{"formula": "YNiZn4", "sg": "P-6m2", "xc": "HSE06", "electronic density of states near the Fermi level (within about 0.4 eV) [states/eV per atom]": 0.422}
{"formula": "monoclinic Cr3N2", "sg": "#12", "case": "P_N (site 2 of 3), 1/18 substitution", "xc": "r2SCAN", "remark": "doubtful: the cells may be in different spin or electronic states, so their differences needn't come from the stated change", "electronic density of states near the Fermi level (within about 0.4 eV) [states/eV per atom]": 0.464}
{"formula": "monoclinic Hg8S6TeSe", "sg": "#6", "xc": "r2SCAN+D3(BJ)", "remark": "doubtful: it includes the strain energy of another functional's geometry", "heat of formation [eV/atom]": -0.2}
{"formula": "rhombohedral Ga2Al3N5", "sg": "#160", "case": "neutral Vac_Ga (site 1 of 2), 40-atom simulation cell, with respect to the elemental phases", "xc": "HSE06", "remark": "doubtful: it includes the strain energy of another functional's geometry", "ΔEf [eV]": 7.5}
{"formula": "CuTeSeCl", "sg": "P21/c", "case": "sheet, 1 layer", "xc": "rVV10", "electron band mass [m₀]": 1.39}
{"formula": "BaPdInSn2", "case": "(100) surface slab, thickness: approx. 10 Å, indexing: ordered cell", "xc": "LDA", "electronic density of states near the Fermi level (within about 0.2 eV) [states/eV per atom]": 0.594}
{"formula": "hexagonal AgCu6In", "sg": "#187", "case": "Pd_Cu (site 1 of 2), 1/18 substitution", "xc": "HSE06", "electronic density of states near the Fermi level (within about 0.4 eV) [states/eV per atom]": 0.214}
{"formula": "orthorhombic Pt3Au", "sg": "#65", "xc": "mTASK", "electronic density of states near the Fermi level (within about 0.4 eV) [states/eV per atom]": 1.049}
{"formula": "cubic AgBC4N4", "sg": "#215", "case": "Se_N, 1/16 substitution", "xc": "SCAN+rVV10", "total spin magnetic moment of the cell [μ_B]": 1, "maximum atom-resolved spin moment [μ_B]": 0.461}
{"formula": "(11-20)-oriented trigonal YTlGeBr6 surface", "sg": "#149", "case": "d_slab = 10.8 Å", "xc": "LDA", "remark": "doubtful: it includes the strain energy of another functional's geometry", "surface energy [J m⁻²]": 0.3}
{"formula": "tetragonal Ta2Si", "sg": "#140", "case": "Sn_Si, 1/8 substitution", "xc": "r2SCAN", "lattice parameter a [angstrom]": 6.212, "c [angstrom]": 5.109, "average distance from the impurity site to the 10 nearest atoms [angstrom]": 2.723, "per-atom volume change ΔV/V0 [%]": 2.616}
{"formula": "Sr3ZrAl2O9", "sg": "P-3m1", "case": "Zn substituting for Al, 1 in 4", "xc": "r2SCAN", "electronic density of states near the Fermi level (within about 0.4 eV) [states/eV per atom]": 0.634}
{"formula": "(010)-oriented monoclinic Sc6Sb3AsSe2 surface", "sg": "#12", "case": "d_slab = 11.8 Å", "xc": "HSE06", "remark": "doubtful: it includes the strain energy of another functional's geometry", "surface energy [J m⁻²]": 0.9}
{"formula": "tetragonal Sr3ReO6", "sg": "#87", "xc": "r2SCAN", "heat of formation [eV/atom]": -2.6}
{"formula": "BaPt2Al2", "sg": "P4/nmm", "xc": "MACE-MPA-0 (machine-learned potential)", "C44 [GPa]": 36.43, "Hill-averaged Poisson ratio": 0.356, "vL (polycrystal) [km/s]": 3.494, "transverse wave speed cT in a polycrystalline solid [km/s]": 1.654, "Debye temperature from elastic constants [K]": 199.2}
{"formula": "orthorhombic Y3AlN", "sg": "#63", "case": "neutral Vac_Y (15-fold site), 30-atom simulation cell, with respect to the elemental phases", "xc": "r2SCAN+SOC", "ΔEf [eV]": 2.8}
{"formula": "tetragonal Pd12Zn3Bi", "sg": "#123", "case": "neutral Vac_Pd (site 2 of 5), 32-atom simulation cell, with respect to the elemental phases", "xc": "r2SCAN", "ΔEf [eV]": 0.7}
{"formula": "Sc2Pd2Sn", "sg": "R-3m", "xc": "MACE-MPA-0 (machine-learned potential)", "cell volume per atom [A^3/atom]": 19}
{"formula": "Sc4SnC2Se", "sg": "P-6m2", "xc": "r2SCAN", "calculated bandgap [eV]": 0.0}
{"formula": "(11-20)-oriented rhombohedral ZnAlSbTe surface", "sg": "#160", "case": "d_slab = 8.7 Å", "xc": "r2SCAN", "surface energy [J m⁻²]": 0.5}
{"formula": "triclinic InGa6AlP8", "sg": "#1", "case": "neutral Vac_P (site 6 of 8), 32-atom simulation cell, with respect to the elemental phases", "xc": "r2SCAN+D3(BJ)-ATM", "ΔEf [eV]": 2.3}
{"formula": "tetragonal LaY3Ga4", "sg": "#123", "xc": "r2SCAN", "lattice parameter a [angstrom]": 5.125, "c [angstrom]": 7.226}
{"formula": "tetragonal PtNiCu2", "sg": "#139", "case": "neutral Ni_Cu, 32-atom simulation cell, with respect to the elemental phases", "xc": "PET-OMat-S (machine-learned potential)", "ΔEf [eV]": 0.0}
{"formula": "Ti4Ir4Si3Ge", "sg": "Pm", "xc": "HSE06", "remark": "doubtful: the cells may differ in a second way, such as a distortion that only some of them made, so their differences needn't come from the stated change", "electronic density of states near the Fermi level (within about 0.4 eV) [states/eV per atom]": 0.414, "ΔE_mix vs. Pnma TiIrSi and Pnma TiIrGe [meV/atom]": -4.986}